Within GGA-PBEsol, Zr2CuAl in Pmmm is found to have a K_0 of 116 GPa.
Within PET-OMat-S (machine-learned potential), TaZn7 in Fm-3m is found to have a K_0 of 91 GPa.
Within PET-OMat-S (machine-learned potential), WMoSi2 in P21/m is found to have a K_0 of 224 GPa.
Within PET-OMat-S (machine-learned potential), Sc2TiRh3 in P4/mmm is found to have a K_0 of 143 GPa.